{"compound": "monoclinic ZrO2", "system": "niobium–fluorine complex (Nb_Zr–F_i), charge -1, spin 1/2, about C1 symmetry, nucleus: Nb with 7 O at 1.97 to 2.39 Å, part of the defect and with the most spin", "method": "HSE06 hybrid DFT", "remark": "not checked against measurements; the sign means little, as η is near 1", "⁹³Nb quadrupolar coupling constant (CQ) [MHz]": -74.2, "quadrupolar asymmetry parameter ηQ": 0.97}